formula  case  theory  electron affinity [eV]
BiSbTe3  2D form, ε_yy = +1.5%, other strain components zero, y in-plane and ⊥ shortest lattice vector  GGA-PBEsol  4.51
GeSe  2D form  LDA  3.60